Calculated properties

At the RPBE level, P at the Cu(111)/β-Si3N4(0001) coincidence interface (1 solute per 0.50 nm², 9:1 surface unit cell match, twist angle 0°, Si3N4 strain -0.3% and -0.3%) (remark: the same calculation in r2SCAN missed its lab check; an idealized interface, with no sites tried inside the Si3N4; the conductor would break within itself first; the fracture surfaces are metastable) shows a Rice-Wang change in the work of separation per solute atom (negative if embrittling) (solute on the Cu fracture surface) of -0.61 eV.

At the PBEsol ΔSCF on r2SCAN+rVV10 geometries level, an O atom (in C3H9O3Si; bonded to H and O; accepting an H bond from O, donating an H bond to O) of the adsorbed product of the step O-SiMe3* + O3 → O-SiMe2(CH2-OOOH)* (earlier: SiMe3(NMe2) binds at O-H and loses NMe2 as HNMe2) on α-cristobalite SiO2(101) slab with single (Q3) silanols at a coverage of 4.9 nm⁻² (surface concentration Γ = 0.61 nm⁻²) (remark: its lab check passed, but had no case like this; the product may have lower forms; less sure, as electrons probably drifted into a level that the hole pulls down) shows a core-level O 1s binding energy (from the vacuum level of the adsorbate-free surface, calibrated to one measured line) of 539.68 eV and a core-level O 1s binding-energy shift (relative to the substrate's own line) of 1.74 eV.